Pd2BaP2 (space group P4/mmm, no. 123) | DFT-PBEsol | density: 6.87 g/cm³ | states at Fermi level: 0.27 per eV per atom
ordered NaCd0.5Zn0.5F3 (space group R3, no. 146) | r²SCAN, an upper bound | depth of the polar well: 8.8 meV per atom | barrier to reversing the polarisation: 16.8 meV per atom
BiNaCs2Br6 (space group Fm-3m, no. 225) | the Bethe-Salpeter equation (on r²SCAN's bands) | binding energy of the lowest singlet exciton by the Bethe-Salpeter equation: 0.757 eV | height of the lowest singlet exciton above the lowest triplet: 645.7 meV
Na2HfF6 (space group P-31m) | DFT-r2SCAN | volume: 13.7 Å³/atom